{"compound": "rhombohedral bismuth iron oxide", "space_group": "R3c, rhombohedral", "system": "-2% (10-10) biaxial strain", "method": "PBEsol", "remark": "without LO-TO splitting", "top optical phonon [cm-1]": 572, "expt.": "unstrained BiFeO3 (rhombohedral R3c): highest zone-centre phonon = 525 cm⁻¹ (bulk sample, E mode, Raman spectroscopy)"}
{"compound": "tetragonal TaMo2W3", "space_group": "P4/mmm, tetragonal", "method": "MACE-MPA-0 (machine-learned potential)", "elastic constant C44 [GPa]": 113.3, "Poisson's ratio (Hill average)": 0.330, "longitudinal speed of sound in a polycrystal [km/s]": 5.726, "transverse speed of sound in a polycrystal [km/s]": 2.883, "elastic Debye temperature [K]": 380.2}
{"compound": "MgTlO6I", "space_group": "P312", "method": "MACE-MPA-0 (machine-learned potential)", "energy of formation [eV/atom]": -1.15}
{"compound": "orthorhombic In3P2As", "space_group": "Imm2, orthorhombic", "method": "MGGAC", "hole mass (harmonic mean over directions) [m_e]": 0.211}
{"compound": "orthorhombic SnTi2O", "space_group": "Cmmm, orthorhombic", "method": "LDA", "lowest optical phonon at the zone centre (negative if imaginary) [cm⁻¹]": 96.07}
{"compound": "tetragonal ZrSc7Bi4", "space_group": "I-42m, tetragonal", "method": "r2SCAN+SOC", "energy of formation [eV/atom]": -0.62}
{"compound": "tetragonal Ni2AuCd", "space_group": "P4/mmm, tetragonal", "system": "uniaxially strained by +0.5% along [100]", "method": "HSEsol+SOC", "volume [Å³/atom]": 13.7}
{"compound": "trigonal K2AgIrH6", "space_group": "P-3m1, trigonal", "method": "rev-vdW-DF2", "remark": "without LO-TO splitting", "top optical phonon [cm-1]": 1939}
{"compound": "Pt4Se3S", "space_group": "I-42m", "method": "r2SCAN", "energy of formation [eV/atom]": -0.41}
{"compound": "orthorhombic In2Al2NSb3", "space_group": "Pmm2, orthorhombic", "method": "PBEsol", "bulk modulus [GPa]": 56}
{"compound": "cubic LiCoNiGe", "space_group": "F-43m, cubic", "method": "LDA", "density of states within about 0.4 eV of the Fermi level [states/eV per atom]": 0.520}
{"compound": "tetragonal GePbS4", "space_group": "I-4, tetragonal", "method": "PBEsol", "energy of formation [eV/atom]": -0.15}
{"compound": "orthorhombic TiWCoCu", "space_group": "Pmmm, orthorhombic", "system": "uniaxially strained by +1% along [001]", "method": "OFR2", "volume [Å³/atom]": 13.1}
{"compound": "rhombohedral ordered Mg0.25Cd0.75S0.25Se0.75", "space_group": "R3m, rhombohedral", "system": "+2% biaxial (0001) strain at constant perpendicular cell length", "method": "PBEsol", "energy relative to the unstrained cell [meV/atom]": 7.753, "mean in-plane stress, positive in tension [GPa]": 2.230}
{"compound": "ScAgSe2", "space_group": "P-3m1", "system": "at 3 GPa", "method": "PET-OMAD-S (machine-learned potential)", "volume [Å³/atom]": 20.0}
{"compound": "Fe3Cd", "space_group": "Cmmm", "method": "HSE06", "theoretical band gap [eV]": 0.00}